Calculated properties

* Cs4RhO4 in C2/m: AM05 largest local spin magnetic moment μ_spin 1.489 μ_B
* BiGa14Se7Te13 in P1, triclinic: r²SCAN+rVV10 (remark: doubtful) largest local spin magnetic moment μ_spin 0.063 μ_B
* AgCr4AlS8 in F-43m: r²SCAN+rVV10 (remark: not the ground state) largest local spin magnetic moment μ_spin 2.889 μ_B
* barium hexafluororhodate(IV) in R-3m, rhombohedral, sulfur dopant on a fluorine site, 1 in 18: DFT-r2SCAN largest local spin magnetic moment μ_spin 0.764 μ_B
* Na2MnBr2Cl2 in Pmm2: HLE16 largest local spin magnetic moment μ_spin 4.662 μ_B
* LiSc2RuO6 (lithium scandium ruthenium oxide) in P2_1/c, monoclinic: r²SCAN+D3(BJ) (remark: not the ground state) largest local spin magnetic moment μ_spin 1.743 μ_B
* ILiNi2O6 in R3, rhombohedral: PBEsol+SOC largest local spin magnetic moment μ_spin 1.288 μ_B, largest single-atom μ_orb (magnitude) 0.107 μ_B
* BaFe2F8 (barium iron fluoride) in C2, monoclinic: DFT-r2SCAN largest local spin magnetic moment μ_spin 4.105 μ_B
* V-Au compound V2Au3 in P4/nmm, tetragonal, (110) surface, 4.6 Å film: DFT-r2SCAN (remark: not the ground state) largest local spin magnetic moment μ_spin 2.513 μ_B
* ClFeO4W in P4/nmm, tetragonal: DFT-HSE06 (remark: not the ground state) largest local spin magnetic moment μ_spin 4.196 μ_B
* Sr4HfTi3O11 (strontium hafnium titanium oxide) in Pm, monoclinic: DFT-HSE06 largest local spin magnetic moment μ_spin 0.683 μ_B
* La2CoAlO6 (lanthanum cobalt aluminum oxide) in R-3, rhombohedral, (11-20) surface, 5.4 Å film: EV93 largest local spin magnetic moment μ_spin 1.652 μ_B
* zincblende zinc(II) oxide, silver dopant on a zinc site, 1 in 16: DFT-HSE06 largest local spin magnetic moment μ_spin 0.232 μ_B
* KOsF6 in R-3m: r²SCANh largest local spin magnetic moment μ_spin 2.336 μ_B, median optical excitation energy 10.54 eV
* Fr2AgF6 (francium silver fluoride) in Fm-3m, cubic, neutral copper interstitial, 36-atom cell: DFT-r2SCAN (remark: doubtful) largest local spin magnetic moment μ_spin 1.199 μ_B
* ZrNb2MoS8 (zirconium niobium molybdenum sulfide) in P3m1, trigonal: HSEsol largest local spin magnetic moment μ_spin 0.626 μ_B